Simulation summary

r2SCAN run on N2 Nb1 Zr1 [Pmma] finished: ΔHf = -1.6 eV per atom
PBEsol run on Pb2ZnSe3 [Cc] finished: conduction-band effective mass = 0.85 m_e
r2SCAN run on B4 Co2 La1 Ru2 Y1 [C222] (remark: without LO-TO splitting) finished: highest Γ-point phonon frequency = 730 cm⁻¹
LDA run on Ag2CuIn [P4/mmm] finished: volume per atom = 16 Å³/atom
PBEsol+U run on Mg2 Te3 Zn1 [P6₃/mcm] finished: computed energy gap = 0.9 eV
PBEsol run on Ge1 Hg1 In2 Sr1 [I4mm] finished: ΔHf = -0.3 eV per atom
WC run on Al1 Mo2 W1 [Ama2] finished: DOS near EF (about ±0.2 eV) = 0.456 states/eV per atom
PBEsol run on Au1 Hf1 Ti1 [P3̄m1], lattice parameters set to TiNbAu values (remark: doubtful) finished: bulk resistivity at room temperature = 104 μΩ-cm
PBEsol+DMFT run on Co1 Fe2 Mn2 Ni1 [P4mm] finished: computed energy gap = 0.0 eV
LDA run on Ag (metallic silver) [Fm3̄m], uniaxially strained by +1% along [110] finished: DOS near EF (about ±0.2 eV) = 0.256 states/eV per atom, avg. Fermi velocity vF = 14.38 10⁵ m/s, unscreened plasma energy averaged over polarisation directions = 9.380 eV, orientation-averaged ρλ product = 8.131 10⁻¹⁶ Ω m², E(ε) − E(0) = 0.182 meV per atom, σ (uniaxial, tension positive) = 0.832 GPa; vs experiment: unstrained Ag (Fm-3m): plasma energy 9.2 eV (Drude fit with constant interband permittivity)
HSE06 run on MnZn3Se4 [P-43m] finished: volume per atom = 24 Å³/atom
r2SCAN run on CaCd3 [Pm-3m], on the lattice of CaIn3 finished: DOS near EF (about ±0.2 eV) = 0.522 states/eV per atom, avg. Fermi velocity vF = 8.606 10⁵ m/s, unscreened plasma energy averaged over polarisation directions = 7.432 eV, orientation-averaged ρλ product = 9.372 10⁻¹⁶ Ω m²